r2SCAN+rVV10 predicts that a short-circuited IrO$_{2}$(101)/AlN(0001)/IrO$_{2}$(101) capacitor with a wurtzite film and O-terminated electrodes (8 cation planes thick, rutile IrO2 strained to fit the film, single domain, at the interface that the polarization points toward) (remark: not checked against measurements; an electrode reconstructed; an interface reacted) has an areal density of Al(film)–O(electrode) contacts of 8.0 per nm², a minimum distance between Al in the film and O in the electrode of 1.78 Å, a mean contact distance between the film's aluminum and the electrode's oxygen atoms of 1.81 Å, an areal density of Al(film)–Ir(electrode) contacts of 8.0 per nm², a minimum distance between Al in the film and Ir in the electrode of 2.47 Å and a mean contact distance between the film's aluminum and the electrode's iridium atoms of 2.73 Å.
r2SCAN+rVV10 predicts that a shorted capacitor of wurtzite AlN (0001) between LaO-ended LaNiO3(001) electrodes (8 cation planes thick, cubic perovskite LaNiO3 strained to fit the film, abrupt single-domain model, at the interface that the polarization points toward) (remark: not checked against measurements; an electrode reconstructed) has an areal density of Al(film)–O(electrode) contacts of 7.2 per nm², a minimum distance between Al in the film and O in the electrode of 1.72 Å, a mean contact distance between the film's aluminum and the electrode's oxygen atoms of 1.73 Å, an areal density of Al(film)–La(electrode) contacts of 21.6 per nm², a minimum distance between Al in the film and La in the electrode of 3.66 Å and a mean contact distance between the film's aluminum and the electrode's lanthanum atoms of 3.77 Å.